At the GGA-PBEsol level, Sn2SbTaO6 (#123) (at 8 GPa) shows a mean density of states in a window of roughly ±0.2 eV centred on EF of 0.221 states/eV per atom.
At the GGA-PBEsol level, Mn2OSe (#166) (at 10 GPa) shows a mean density of states in a window of roughly ±0.2 eV centred on EF of 0.497 states/eV per atom, an average vF of 3.309 10⁵ m/s, a spin polarization near the Fermi level of -27.70 % and a largest atomic spin magnetic moment of 3.278 μ_B.
At the GGA-PBE level, Cu2GeP2Cl2 (#42) shows a mean density of states in a window of roughly ±0.2 eV centred on EF of 0.370 states/eV per atom.
At the revPBE level, ordered TiSi0.5Ge0.5 (#12) (+2% biaxial strain in the (001) plane, other dimensions held) shows a mean density of states in a window of roughly ±0.2 eV centred on EF of 0.605 states/eV per atom.
At the r²SCAN level, Nb3CN2 (#164) shows a mean density of states in a window of roughly ±0.2 eV centred on EF of 0.437 states/eV per atom.
At the GGA-PBE level, ZrCrN2 (#164) (on the lattice of ZrMoN2) shows a mean density of states in a window of roughly ±0.2 eV centred on EF of 0.470 states/eV per atom, an average vF of 2.571 10⁵ m/s, a spin polarization near the Fermi level of 47.96 % and a largest atomic spin magnetic moment of 2.382 μ_B.
According to PBE+D3(BJ), Ca2Hg3Sn (#166) (remark: doubtful: the k-mesh, or the interpolation on it, may be too coarse) has a mean density of states in a window of roughly ±0.2 eV centred on EF of 0.478 states/eV per atom.
According to r²SCAN, CoVSi2 (#123) has a mean density of states in a window of roughly ±0.2 eV centred on EF of 0.756 states/eV per atom and an average vF of 2.413 10⁵ m/s.
At the LDA level, SnPt2Se6 (#164) (+2% biaxial strain in the (0001) plane) shows a mean density of states in a window of roughly ±0.2 eV centred on EF of 0.163 states/eV per atom.
At the RPBE level, LiScZr2 (#25) (at 6 GPa) shows a mean density of states in a window of roughly ±0.2 eV centred on EF of 1.104 states/eV per atom.
According to GGA-PBE, La2RuAlO6 (#123) has a mean density of states in a window of roughly ±0.2 eV centred on EF of 0.296 states/eV per atom and a spin polarization near the Fermi level of -23.88 %.
At the r²SCAN level, Pd4Se (#114) (on the lattice of Pd4S) shows a mean density of states in a window of roughly ±0.2 eV centred on EF of 0.412 states/eV per atom.
At the r²SCAN+rVV10 level, PbVS3 (#221) shows a mean density of states in a window of roughly ±0.2 eV centred on EF of 0.569 states/eV per atom.
At the optB88-vdW level, FeB-type TiSi (#62) (at 10 GPa) shows a mean density of states in a window of roughly ±0.2 eV centred on EF of 0.290 states/eV per atom.
According to revTPSS, ordered Hf0.8Zr0.2N (#166) (-1.5% biaxial strain in the (0001) plane) has a mean density of states in a window of roughly ±0.2 eV centred on EF of 0.307 states/eV per atom.
According to r²SCAN, Ti2P2As3I3 (Cm) has a mean density of states in a window of roughly ±0.2 eV centred on EF of 0.349 states/eV per atom.
At the GGA-PBEsol level, HfTaCSi (#160) shows a mean density of states in a window of roughly ±0.2 eV centred on EF of 0.567 states/eV per atom and an average vF of 4.386 10⁵ m/s.
According to vdW-DF-cx, TiPtTe4 (#10) has a mean density of states in a window of roughly ±0.2 eV centred on EF of 0.569 states/eV per atom and a largest atomic spin magnetic moment of 0.046 μ_B.
According to GGA-PBE, CaIrO3 (#140) has a mean density of states in a window of roughly ±0.2 eV centred on EF of 0.504 states/eV per atom.
According to GGA-PBE, LiCa2InO4 (#123) has a mean density of states in a window of roughly ±0.2 eV centred on EF of 0.116 states/eV per atom.
At the GGA-PBEsol level, a 2D sheet of SnMoS4 shows a mean density of states in a window of roughly ±0.2 eV centred on EF of 0.381 states/eV per atom.
According to MS2, TiTaCr2N4 (#10) (at 2.5 GPa) (remark: doubtful) has a mean density of states in a window of roughly ±0.2 eV centred on EF of 0.314 states/eV per atom, a spin polarization near the Fermi level of -38.00 % and a largest atomic spin magnetic moment of 2.279 μ_B.
According to GGA-PBE, fcc Ca (#225) (at 2 GPa) has a mean density of states in a window of roughly ±0.2 eV centred on EF of 1.197 states/eV per atom.
According to AM05, Ca3Pb (#221) (+1.6% uniaxial strain along [001]) (remark: doubtful) has a mean density of states in a window of roughly ±0.2 eV centred on EF of 0.298 states/eV per atom.
At the LDA level, MnMoO4 (#65) (+0.5% biaxial strain in the (010) plane) shows a mean density of states in a window of roughly ±0.2 eV centred on EF of 0.509 states/eV per atom, a spin polarization near the Fermi level of -46.40 %, a largest atomic spin magnetic moment of 2.147 μ_B, an energy relative to the unstrained structure of 0.881 meV per atom and a ⟨σ∥⟩ (tension positive) of 3.359 GPa.
At the LDA level, Re2SSe3 (P3m1) (on the lattice of W2SSe3) shows a mean density of states in a window of roughly ±0.2 eV centred on EF of 0.850 states/eV per atom.
At the GGA-PBEsol level, TiNbAlC (#164) (-0.75% biaxial strain in the (0001) plane) shows a mean density of states in a window of roughly ±0.2 eV centred on EF of 0.297 states/eV per atom, an energy relative to the unstrained structure of 2.011 meV per atom and a ⟨σ∥⟩ (tension positive) of -2.731 GPa.
According to GGA-PBEsol, a 2D sheet of SrZrTe6 (+1.2% biaxial strain in its plane) has a mean density of states in a window of roughly ±0.2 eV centred on EF of 0.413 states/eV per atom, an energy relative to the unstrained structure of 3.885 meV per atom and a mean in-plane 2D stress (positive = tensile) of 2.180 N/m.
At the LDA level, Hf3V2N5 (#166) (+3% biaxial strain in the (0001) plane) shows a mean density of states in a window of roughly ±0.2 eV centred on EF of 0.546 states/eV per atom.
At the GGA-PBEsol level, Fe2RhPd3Ni2 (#47) shows a mean density of states in a window of roughly ±0.2 eV centred on EF of 0.753 states/eV per atom, a spin polarization near the Fermi level of -37.66 % and a largest atomic spin magnetic moment of 3.085 μ_B.
At the GGA-PBEsol level, TaVWN3 (Amm2) (-1.2% uniaxial strain along [001]) shows a mean density of states in a window of roughly ±0.2 eV centred on EF of 0.395 states/eV per atom, an energy relative to the unstrained structure of 2.618 meV per atom and a uniaxial stress (tension positive) of -7.223 GPa.
At the LDA level, TaMoS4 (Pm) (+1.2% biaxial strain in the (001) plane) shows a mean density of states in a window of roughly ±0.2 eV centred on EF of 0.440 states/eV per atom.